Within transition-state theory on optB88-vdW//r2SCAN+rVV10, Mo(CO)6 adsorbed on a full inhibitor layer of benzenethiol (bound by PhSH → C6H5* + S* + ½ H2; 2.0 per nm²) on W(110) (clean surface) (1.48 nm² surface unit cell) (remark: not checked against measurements; with estimated vibrations) is found to have a common logarithm of k_des in s⁻¹ for the molecularly adsorbed species leaving intact at 150 °C of 11.6. Within transition-state theory on r2SCAN+rVV10, tetrakis(tert-butoxo)hafnium adsorbed on a full inhibitor layer of butanethiol (bound by BuSH → C4H9S* + ½ H2; 5.7 per nm²), less one molecule per cell, on Ru(0001) (clean surface) (1.57 nm² surface unit cell) (remark: not checked against measurements; with estimated vibrations) is found to have a common logarithm of k_des in s⁻¹ for the molecularly adsorbed species leaving intact at 150 °C of 12.3. Within transition-state theory on HSE06-D3(BJ)//r2SCAN+rVV10, a full inhibitor layer of 1,3-diisopropylimidazol-2-ylidene (bound by IiPr → IiPr*) on a-Al2O3 with an OH site density of 7.2 sites/nm² (inhibitor coverage 0.9 nm⁻² (molecules), 1.11 nm² cell) (remark: r2SCAN+rVV10 missed its lab check on layers' densities and losses; one more molecule would fit; one patch of a glass that a learned potential made; the slab has a lower form) is found to have a common logarithm of k_des in s⁻¹ for the molecularly adsorbed species leaving intact at 150 °C of -3.7, a common logarithm of k_des in s⁻¹ for the molecularly adsorbed species leaving intact at 250 °C of 0.7, a common logarithm of k_des in s⁻¹ for the molecularly adsorbed species leaving intact at 350 °C of 3.6 and a common logarithm of k_des in s⁻¹ for the molecularly adsorbed species leaving intact at 450 °C of 5.7. Bis(tert-butylimido)bis(dimethylamido)molybdenum adsorbed on a full inhibitor layer of bis(dimethylamino)dimethylsilane (bound by SiMe2(NMe2)2 + H* → SiC4H12N* + C2H7N; 2.1 per nm²) on amorphous SiO2 with 4.1 OH per nm² (1.45 nm² cell) was studied in transition-state theory on optB88-vdW//r2SCAN+rVV10 (remark: not checked against measurements; one patch of a glass that a learned potential made; the slab has a lower form; with estimated vibrations), where its common logarithm of k_des in s⁻¹ for the molecularly adsorbed species leaving intact at 150 °C equals 7.4, its common logarithm of k_des in s⁻¹ for the molecularly adsorbed species leaving intact at 250 °C equals 9.8 and its common logarithm of k_des in s⁻¹ for the molecularly adsorbed species leaving intact at 350 °C equals 11.4. (benzene)(1,3-cyclohexadiene)ruthenium adsorbed on a full inhibitor layer of acetylacetone (enol) (bound by Hacac → C5H7O2* + ½ H2; 3.4 per nm²) on clean TiN(100) (1.78 nm² surface unit cell) was studied in transition-state theory on optB88-vdW//r2SCAN+rVV10 (remark: not checked against measurements; its electronic state is in doubt; with estimated vibrations), where its common logarithm of k_des in s⁻¹ for the molecularly adsorbed species leaving intact at 150 °C equals 10.2, its common logarithm of k_des in s⁻¹ for the molecularly adsorbed species leaving intact at 250 °C equals 11.7 and its common logarithm of k_des in s⁻¹ for the molecularly adsorbed species leaving intact at 350 °C equals 12.7. (dimethylamino)trimethylsilane adsorbed on Si(100)(2×1) saturated with one NH2/H pair per dimer (all NH2 on one side of the row) (1.18 nm² surface unit cell) was studied in transition-state theory on r2SCAN+rVV10 (remark: not checked against measurements), where its common logarithm of k_des in s⁻¹ for the molecularly adsorbed species leaving intact at 150 °C equals 12.0. Tricarbonyl(trimethylenemethane)ruthenium adsorbed on a full inhibitor layer of (dimethylamino)trimethylsilane (bound by SiMe3(NMe2) + H* → SiC3H9* + C2H7N; 3.9 per nm²) on amorphous Ta2O5 with 4.7 OH per nm² (1.27 nm² cell) was studied in transition-state theory on optB88-vdW//r2SCAN+rVV10 (remark: not checked against measurements; one patch of a glass that a learned potential made; the slab has a lower form; with estimated vibrations), where its common logarithm of k_des in s⁻¹ for the molecularly adsorbed species leaving intact at 150 °C equals 10.2, its common logarithm of k_des in s⁻¹ for the molecularly adsorbed species leaving intact at 250 °C equals 11.6 and its common logarithm of k_des in s⁻¹ for the molecularly adsorbed species leaving intact at 350 °C equals 12.6. Within transition-state theory on optB88-vdW//r2SCAN+rVV10, tetrakis(dimethylamido)hafnium adsorbed on a full inhibitor layer of pivalic acid (bound by tBuCOOH → C5H9O2* + ½ H2; 3.4 per nm²) on Cu(111) (clean surface) (1.48 nm² surface unit cell) (remark: not checked against measurements; with estimated vibrations) is found to have a common logarithm of k_des in s⁻¹ for the molecularly adsorbed species leaving intact at 150 °C of 10.9 and a common logarithm of k_des in s⁻¹ for the molecularly adsorbed species leaving intact at 250 °C of 12.5. Tetrakis(ethylmethylamido)hafnium adsorbed on a full inhibitor layer of aniline (bound by aniline + OH* → C6H6N* + H2O; 4.2 per nm²) on a-HfO2 with an OH site density of 6.7 sites/nm² (1.19 nm² surface unit cell) was studied in transition-state theory on optB88-vdW//r2SCAN+rVV10 (remark: not checked against measurements; crowded by its periodic images; one patch of a glass that a learned potential made; with estimated vibrations), where its common logarithm of k_des in s⁻¹ for the molecularly adsorbed species leaving intact at 150 °C equals 8.3, its common logarithm of k_des in s⁻¹ for the molecularly adsorbed species leaving intact at 250 °C equals 10.6 and its common logarithm of k_des in s⁻¹ for the molecularly adsorbed species leaving intact at 350 °C equals 12.2. Within transition-state theory on rev-vdW-DF2//r2SCAN+rVV10, bis(tert-butylimido)bis(dimethylamido)molybdenum adsorbed on a full inhibitor layer of acetylacetone (enol) (bound by Hacac → C5H7O2* + ½ H2; 3.3 per nm²), less one molecule per cell, on Mo(110) (clean surface) (1.54 nm² surface unit cell) (remark: not checked against measurements; with estimated vibrations) is found to have a common logarithm of k_des in s⁻¹ for the molecularly adsorbed species leaving intact at 150 °C of 11.7.